First-principles data

| Crystal | Space group | Functional | Result |
|---|---|---|---|
| Cu2AsO4 | I41/amd | r²SCAN+U | nearest neighbours (As–O) 1.71 Å; nearest neighbours (Cu–O) 2.02 Å |
| CsRb$_2$PaS$_4$ | C2/m, no. 12 | r²SCAN+rVV10 | electron mass (along b) 2.6 m_e |
| LaPtZnGa$_2$ | Imm2, no. 44 | r2SCAN | shear modulus 36.2 GPa; Young's modulus 96.5 GPa; Poisson ratio 0.33; density 9.05 g/cm³; hydrostatic bulk modulus 96.5 GPa; universal anisotropy index 0.50 |
| Ca$_3$Ag$_4$Al$_7$ | C2/m, no. 12 | r2SCAN | colour CIELAB (L*) 85; colour CIELAB (a*) 0.00; colour CIELAB (b*) 0.00; colour CIELAB (C*) 1 |
| PtAu$_{14}$In | Amm2, no. 38 | r2SCAN | field gradient Vzz (In) -6.70 ×10²¹ V/m²; field gradient's asymmetry (In) 0.06; quadrupole coupling size (In) 125 MHz; highest NQR line (In) 20.8 MHz |
| C$_{17}$H$_{19}$NO$_2$ | P2$_1$, no. 4 | r²SCAN+rVV10 | mean Bader basin volume (C) 9.1 Å³; mean Bader basin volume (H) 6.4 Å³; mean Bader basin volume (O) 16.2 Å³; mean Bader basin volume (N) 14.3 Å³ |
| CeThPu$_2$P$_4$ | P2/m, no. 10 | r2SCAN | volume 24.6 Å³/atom |
| Pd$_2$GaSb | P2$_1$/c, no. 14 | r2SCAN | computed band gap 0.00 eV |
| LuNpO$_4$ | R$\bar{3}$m, no. 166 | r2SCAN | electron mass (in the ab plane) 12 m_e; electron mass (along c) 5.5 m_e |
| Ca$_3$LaRhO$_6$ | R$\bar{3}$c, no. 167 | r2SCAN | field gradient Vzz (Ca) -2.80 ×10²¹ V/m²; field gradient's asymmetry (Ca) 0.16; quadrupole coupling size (Ca) 2.76 MHz; highest NQR line (Ca) 0.591 MHz; field gradient Vzz (La) -36.5 ×10²¹ V/m²; field gradient's asymmetry (La) 0.00 |
| FrLiZnTe$_2$ | I$\bar{4}$m2, no. 119 | r²SCAN+rVV10 | distance to the next valence band 0.00 eV |
| WNi$_6$Rh | I4/mmm, no. 139 | r2SCAN | elastic constant (C11) 364 GPa; elastic constant (C12) 182 GPa; elastic constant (C13) 203 GPa; elastic constant (C33) 264 GPa; elastic constant (C44) 155 GPa; elastic constant (C66) 116 GPa |